Simulation summary

When BiFeO3 (space group No. 160) is calculated with PBEsol+U, the maximum harvesting FOM (e_31,f)²/(ε_0ε_r) is 103 GPa.
When CaBi2HfO6 (space group R3) is calculated with r2SCAN, the maximum harvesting FOM (e_31,f)²/(ε_0ε_r) is 80.2 GPa.
We ran r2SCAN+rVV10 and r2SCAN on Ag2Bi2Al2S3Cl8 (space group P-62c) and found that its maximum harvesting FOM (e_31,f)²/(ε_0ε_r) is 0.21 GPa.
When Li2SeO4·H2O (space group P21) is calculated with r2SCAN, the maximum harvesting FOM (e_31,f)²/(ε_0ε_r) is 4.4 GPa.
When C12H22CaO14 (space group No. 5) is calculated with r2SCAN+rVV10 and r2SCAN, the maximum harvesting FOM (e_31,f)²/(ε_0ε_r) is 0.44 GPa.
We ran r2SCAN+rVV10 and HSE06 on C6H8MnO4S2 (space group No. 18) and found that its maximum harvesting FOM (e_31,f)²/(ε_0ε_r) is 0.23 GPa.
When C4H8ClLiO2 (space group No. 19) is calculated with r2SCAN+rVV10 and r2SCAN, the maximum harvesting FOM (e_31,f)²/(ε_0ε_r) is 0 GPa.
When Ge2Ta2O8(SO4) (space group No. 9) is calculated with r2SCAN, the maximum harvesting FOM (e_31,f)²/(ε_0ε_r) is 1.4 GPa.